[r²SCAN] ScZrAsTe3 (space group Pmmm): shear modulus = 36 GPa, Young's modulus = 90 GPa